Ag3Mg in P4/mmm, tetragonal was studied in r2SCAN meta-GGA, where its bulk modulus equals 88 GPa.
Within r2SCAN meta-GGA, Cr5BaS8 in C2/m, monoclinic is found to have a G of 41 GPa and a modulus of elasticity in tension of 102 GPa.